First-principles data

LDA predicts that a neutral vacant Ni site (13-fold site) in Ni$_{5}$Si$_{2}$ (Cccm, no. 66) (28-atom cell, Si-rich) (remark: doubtful: it includes the strain energy of another functional's geometry) has a ΔE$_{f}$ of 0.81 eV.

Experimentally, undoped In2S3 (β, I41/amd) has a band gap of 2.1 eV (indirect). HSE06 predicts that an Ag atom occupying an In lattice site in In$_{2}$S$_{3}$ (R-3c, no. 167) (1 in 16) (remark: doubtful) has a calculated largest gap near E$_{F}$ of 0.791 eV.

rVV10 gives a 2D sheet of S$_{3}$Sb$_{6}$Se$_{2}$Te$_{4}$ (Cm, no. 8) (2 layers) (remark: doubtful) a conduction band minimum below the vacuum level of 4.73 eV.

PBEsol predicts that AgPt$_{8}$ (I4/mmm, no. 139) (remark: without LO-TO splitting) has a top zone-centre optical mode of 189 cm^-1.

r2SCAN predicts that the (11-20) facet of AuBa$_{2}$IO$_{2}$ (R-3m, no. 166) (6.5 Å film) has a surface formation energy of 0.47 J/m2.

HSE06 gives the (10-10) facet of GeMnSc (P-62m, no. 189) (22.6 Å film) (remark: doubtful: it includes the strain energy of another functional's geometry) a surface formation energy of 1.62 J/m2.

optB88-vdW predicts that a Pt atom occupying an Ir lattice site in Ge$_{4}$Ir (P3$_{1}$21, no. 152) (1 in 6) has a D(E) averaged from about 0.4 eV below to about 0.4 eV above E$_{F}$ of 0.226 states/eV per atom.

GAM predicts that the (010) facet of CeRuSn (C2/m, no. 12) (9.5 Å film) (remark: doubtful: it includes the strain energy of another functional's geometry) has a surface formation energy of 0.94 J/m2.

PBEsol gives Rb2MgCdF6 (Fm-3m) (remark: doubtful) a hole effective mass m$_{h}$* harmonically averaged over directions of 6.741 m_e.

HSE06 predicts that In$_{3}$Mg$_{12}$Pt (P4/mmm, no. 123) has a D(E) averaged from about 0.4 eV below to about 0.4 eV above E$_{F}$ of 0.368 states/eV per atom.

r2SCAN gives Pb substituting for In in Mg3Au2In (Pmc21) (1 in 4) a substitution energy of 0.43 eV.

HSE06 gives a neutral vacant S site (site 4 of 5) in Cd$_{8}$S$_{5}$Te$_{3}$ (Cm, no. 8) (32-atom cell) a mean radial displacement of the defect's first coordination shell (positive outward) of -0.174 Å and a largest displacement magnitude among host-lattice atoms of 0.775 Å.

HSE06 predicts that a Sn atom occupying a Pt lattice site (site 3 of 3) in AlPt$_{3}$ (P4/mbm, no. 127) (1 in 24) has a D(E) averaged from about 0.4 eV below to about 0.4 eV above E$_{F}$ of 0.330 states/eV per atom.

r2SCAN predicts that the (100) surface of InGa2P3 (C2) (17.7 Å film) has an ionization potential (IP) of 5.40 eV.

r2SCAN predicts that Ag substituting for Ti in Ti2MoSb (P4/mmm) (1 in 16) has a lattice parameter a of 3.448 Å, a length of lattice vector c of 5.842 Å, an average of the 14 shortest interatomic distances from the doping site of 3.055 Å and a relative change in volume per atom of 0.604 %.

r²SCAN+D3(BJ)-ATM gives a Cs atom occupying a Ba lattice site in BaCu$_{2}$Rh (R3m, no. 160) (1 in 8) a substitution energy of 1.80 eV.

HSE06 gives the (110) facet of AlInPd$_{2}$ (P4/mmm, no. 123) (13.0 Å film) (remark: doubtful) a D(E) averaged from about 0.2 eV below to about 0.2 eV above E$_{F}$ of 0.285 states/eV per atom.

HSE06 gives Ni$_{2}$O$_{6}$PdRh (R3, no. 146) (remark: doubtful) a maximum local spin moment of 1.659 μB.

HISS gives the (001) facet of B$_{4}$Co$_{4}$La (P4$_{2}$/n, no. 86) (5.6 Å film) an E$_{vac}$ − E$_{F}$ of 3.84 eV.

r²SCAN+D3(BJ) predicts that Nb$_{2}$PtSe$_{6}$ (C2/m, no. 12) has a D(E) averaged from about 0.2 eV below to about 0.2 eV above E$_{F}$ of 0.174 states/eV per atom.

PBEsol gives an O atom occupying a B lattice site (6-fold site) in BFeTa (P31m, no. 157) (1 in 9) a substitution energy of 0.42 eV.

r2SCAN predicts that Mg substituting for Zr in Zr2Si (I4/mcm) (1 in 16) has a substitution energy of 1.83 eV.

GFN1-xTB (tight binding) predicts that WSeS (C2/m) (remark: doubtful) has a hole effective mass m$_{h}$* harmonically averaged over directions of 1.016 m_e.

r2SCAN predicts that a W atom occupying a Si lattice site (site 1 of 2) in 4H-CSi (1 in 16) has a net μ$_{spin}$ per cell of 2 μB.